Compound  System  Functional  Remark  Result
SiOCH model surface of methylated a-SiO₂ (2.8 Si-CH₃/nm², 1.4 OH/nm²)  butylphosphonic acid adsorbed, 1.45 nm² surface unit cell, gas-phase pressure of 10 Pa  transition-state theory on r2SCAN+rVV10  not checked against measurements; one patch of a glass that a learned potential made; the slab may have a lower form  log10 of the equilibrium fractional coverage of the molecular (non-dissociated) precursor state at 250 °C, ignoring its reactions -3.6
bare Ru(0001)  1-octanethiol adsorbed, 1.57 nm² cell, gas at 10 Pa  transition-state theory on r2SCAN+rVV10  crowded by its periodic images  log10 of the equilibrium fractional coverage of the molecular (non-dissociated) precursor state at 250 °C, ignoring its reactions 0.0
bare Cu(111)  MoCl5 adsorbed on a full inhibitor layer of acetic acid (bound by AcOH → C2H3O2* + ½ H2; 6.7 per nm²), less one molecule per cell,, 1.48 nm² cell, gas at 10 Pa  transition-state theory on rev-vdW-DF2//r2SCAN+rVV10  not checked against measurements; it binds more strongly between the inhibitors; the adsorbed precursor is ionized, so this holds only at about one per cell; with estimated vibrations  log10 of the equilibrium fractional coverage of the molecular (non-dissociated) precursor state at 400 °C, ignoring its reactions -5.4
a-HfO₂ with a surface OH coverage of 6.7 per nm²  H2O adsorbed on a full inhibitor layer of trichloro(propyl)silane (bound by Si(nPr)Cl3 + H* → SiC3H7Cl2* + HCl; 2.5 per nm²), 1.19 nm² surface unit cell, gas-phase pressure of 10 Pa  transition-state theory on r2SCAN+rVV10  this method missed its lab check on layers' densities and losses; one patch of a glass that a learned potential made  log10 of the equilibrium fractional coverage of the molecular (non-dissociated) precursor state at 250 °C, ignoring its reactions -4.4